PBE+D3(BJ) predicts that a (11-20)-oriented ordered AlP0.6As0.4 surface [R3m] (7.9-Å-thick slab) has an ionisation energy of 5.57 eV. PBE+D3(BJ) predicts that a (110)-oriented thortveitite-type magnesium pyroarsenate surface [C2/m] (15.5-Å-thick slab) (remark: doubtful: the cells may differ in a second way, such as a distortion that only some of them made, so their differences needn't come from the stated change) has an electron affinity χ of 4.67 eV. HSE06@PBE gives a (11-20)-oriented ordered Mg0.5Zn0.5O surface [P3m1] (8.2-Å-thick slab) an ionisation energy of 7.21 eV. r2SCAN predicts that beta-germanium(IV) nitride [P63/m] has an a of 8.044 Å, a c of 3.080 Å, a ρ of 5.271 g/cm3, an average nearest-neighbor distance ⟨d_NN⟩ of 1.834 Å and a Ge–neighbour distance averaged over the 4 closest atoms of 1.837 Å. Experiment gives it a = 8.038, c = 3.074 Å (β). Experiment gives Ge3N4 (rhombohedral, R-3) a density of 5.25 g/cm³ (pycnometry). PBE predicts that a (100)-oriented Ti6CN5 surface [C2/m] (9.0-Å-thick slab) has a specific surface energy of 2.55 J m⁻². LDA gives a substitutional tin impurity at the antimony site (site 4 of 4) in a sheet of ordered Sb2S0.5Se0.5Te2 (site fraction 1/8) (remark: doubtful) a total magnetic moment per cell of 0.417 μB and a maximum site-projected spin moment of 0.046 μB. PBEsol gives a neutral hafnium vacancy in hafnium trialuminide [C2/m] (32-site supercell, μ_Hf at the Hf-rich limit) a formation enthalpy of 2.29 eV. PBE gives LaIn3 [Pm-3m] a volume per atom of 27.7 Å³/atom. PBE predicts that a neutral Hf vacancy in HfZrN2 [P4/mmm] (under +1% of biaxial strain in the (001) plane, 32-atom cell) has a density of states within about 0.4 eV of the Fermi energy of 0.301 states/eV per atom. r2SCAN gives RhCo [R-3m] a density of states within about 0.2 eV of the Fermi energy of 1.183 states/eV per atom, an average v_F of 3.521 10⁵ m/s, a spin polarization around the Fermi energy of -23.89 % and a maximum site-projected spin moment of 2.055 μB. PET-OMat-S+D3(BJ) (machine-learned potential) gives AgTaS3 [Pnma] an incompressibility of 34 GPa. r2SCAN predicts that palladium [Fm-3m] (remark: doubtful) has a density of states within about 0.4 eV of the Fermi energy of 1.578 states/eV per atom.